ωB97X-D3(BJ) gives gaseous IrCl(CO)3⁻ (doublet, anion of: tricarbonylchloroiridium) a θ_max(C–Ir–Cl) of 168 °.